Task: estimate the RPBE on r2SCAN+rVV10 geometries result for a shorted capacitor of polar (Pca21) Hf0.5Zr0.5O2 (001) between Ti-ended TiN(111) electrodes (8 cation planes thick, ordered alloy, rock-salt TiN strained to fit the film, abrupt single-domain model, polarization counted from cubic fluorite, polarized from bottom to top, with one added H atom between cation planes 6 and 7 from the bottom, one per 79 Å², neutral cell) (remark: not checked against measurements; the film became distorted at an interface).
Answer: raw formation energy of an added H atom with respect to H₂ at 0 K 0.05 eV

Q: What does RPBE//rev-vdW-DF2 give for the reaction CH3OH* → CH2OH* + H* on Ir(211) precovered with 1.6 (MeCp) per nm² (1.82 nm² cell) (remark: not checked against measurements)?
A: The ΔE_rxn (species adsorbed separately) is -0.67 eV.

Task: estimate the r2SCAN+rVV10 result for the reaction Si-Si + NH3 → Si-NH2 + H-Si of one molecule with one Si-Si bond in glassy SiO_x at x = 1.75 (Si₄₀O₇₀ structural model) (at one 2.3 Å bond picked for a low product, with the attacked Si bonded to 3 O and 1 Si, and the leaving Si to 3 O and 1 Si at angles of 110°, 110° and 111° to the bond, with the molecule beside it, before it reacts) (remark: the glass is a bond-switching model).
Answer: Bader charge on Si at the site of attack 2.85 e, Bader charge on the leaving Si atom 2.07 e, AIM charge on the nitrogen atom from the reactant molecule -1.37 e and q_Bader(transferred H) 0.45 e

Task: estimate the ωB97M-V/SMD//B3LYP-D4 result for the oxidation of the In–P bond in InP (modeled as the cluster In(OH)₂(H₂O)-PH₂) by H₂O₂ together with H₃O⁺ in water (1 mol dm⁻³ preassociated etchant, 3 further water molecules treated explicitly, oxidation in more than one elementary step) (remark: this method missed its lab check; the change with temperature is unreliable; probably too high, as this functional overestimates saddles with a long O-O bond; the metal has fewer neighbors than in many solids, so may react far more easily than its film; the metal may hold too few waters; ωB97M-V's barriers on metals are below measured ones).
Answer: Gibbs energy of activation at 80 °C taken as the largest increase from the reactants or any preceding minimum 108.8 kJ mol⁻¹ and decadic logarithm of the Eyring–Polanyi rate per bond in s⁻¹ at 80 °C with the pre-formed etchant complex at 1 mol dm⁻³ -3.2

Task: estimate the r2SCAN+rVV10 result for one He atom in glassy CaMgSi₂O₆ (most stable site in a single supercell, center 2.6 Å from the nearest unperturbed host atom, shortest guest–host distance d(He–O) = 2.63 Å, static) (remark: a learned potential made the glass).
Answer: highest harmonic vibrational wavenumber of the guest in the rigid glass 310 cm⁻¹, 2nd highest harmonic frequency of the guest (host atoms fixed) 220 cm⁻¹ and harmonic vibrational frequency of the guest's 3rd highest mode with the glass atoms frozen 210 cm⁻¹

Q: What does r2SCAN ΔSCF on r2SCAN+rVV10 geometries give for an O atom (in O2; bonded to O, and to 2 Pd of the surface) of reacted O3 (split into O2 (on Pd) and O (on Pd)) on pristine Pd(111) (adsorbed at an areal density of 0.95/nm²) (remark: other products may be lower)?
A: The O 1s core-level binding energy relative to EF (calibrated against one experimental peak) is 531.03 eV.

Task: estimate the TASK on r2SCAN geometries result for the P63mc phase of ZnO incorporating 2.6×10²¹ Ti atoms per cm³ in place of 6.25% of its Zn atoms (periodic neutral dopants, r2SCAN lattice of the undoped material, dopant site symmetry m, SOC not included) (remark: not checked against measurements; another form is close in energy, and other methods may prefer it).
Answer: doping-induced valence band edge shift (aligned at the host cores) -0.015 eV, spectral weight retained by the valence band edge 74 %, Ti contribution to the valence band maximum 0.2 %, minority-spin VBM minus majority-spin VBM 0.003 eV, energy shift of the bottom of the conduction band on doping, with the cores of the host atoms lined up -0.057 eV and fraction of spectral weight preserved at the conduction band edge 96 %

Task: estimate the G₀W₀@r2SCAN + r2SCAN+rVV10 relaxation energies result for Ag on As's site in monoclinic As2Se3 (P21/c) (on the 4e site with 3 Se neighbours at a mean 2.42 Å) (remark: less sure for a partly filled d or f shell; not converged with the cell's size; not checked against measurements).
Answer: (2+/0) defect level above the top of the valence band 0.57 eV

Task: estimate the transition-state theory with Eckart tunneling on r2SCAN-D4//ωB97X-D3(BJ) result for the gas-phase reaction HfH(CH₃O)₃ + H₂ → HfH₂(CH₃O)₂ + CH₃OH (remark: the same calculation in ωB97M-V missed its lab check on rates).
Answer: log10 of the high-pressure-limit rate constant (cm³ molecule⁻¹ s⁻¹) at 100 °C -32.3, log10 of the high-pressure-limit rate constant (cm³ molecule⁻¹ s⁻¹) at 200 °C -26.8, log10 of the high-pressure-limit rate constant (cm³ molecule⁻¹ s⁻¹) at 300 °C -23.5 and log10 of the high-pressure-limit rate constant (cm³ molecule⁻¹ s⁻¹) at 400 °C -21.6

Q: What does r²SCAN give for an In atom (bonded to 6 O; 2.60 Å from the defect) at interstitial H (charge +1; as a hydroxyl; nearest metals Zn at 2.4 Å, Zn at 2.4 Å, Zn at 2.6 Å, In at 2.6 Å and In at 2.9 Å) in non-crystalline In-Zn oxide of metal composition In:Zn = 1:3 (remark: such values missed their lab check, which had only other elements; a learned potential made the glass)?
A: The indium-115 quadrupolar coupling C_Q is -165 MHz and the EFG tensor asymmetry is 0.88.

Q: What does GGA-PBEsol give for a single Mn adatom at a close-packed step of Au(100) (remark: the same calculation in r2SCAN+rVV10 missed its lab check on barriers)?
A: The upper-terrace diffusion barrier (hopping) is 0.881 eV, the activation energy for adatom hopping along the foot of the step is 0.577 eV, the activation energy for hopping down over the step edge, starting at the upper edge is 1.076 eV, the Ehrlich-Schwoebel (ES) barrier, hopping mechanism, as descent saddle minus terrace saddle is 0.251 eV, the interlayer diffusion barrier by the exchange (push-out) mechanism, from the upper step edge is 0.313 eV and the Ehrlich–Schwoebel barrier for exchange (step-descent saddle energy minus terrace saddle energy) is -0.512 eV.

Task: estimate the r²SCAN result for the Hᵢ–Hᵢ center in α-quartz GeO₂ (P3₁21) (charge state 0) (remark: such values missed their lab check).
Answer: mean initial-state Ge 2p binding energy shift of 2 atoms at 3.1 Å from the defect centre, relative to the pristine crystal 0.01 eV, Ge 2p EB(defective) − EB(pristine) in the initial-state picture for an atom 3.6 Å from the defect centre -0.04 eV, mean initial-state O 1s binding energy shift of 2 atoms at 4.6 Å from the defect centre, relative to the pristine crystal -0.04 eV and O 1s EB(defective) − EB(pristine) in the initial-state picture for an atom 5.0 Å from the defect centre -0.05 eV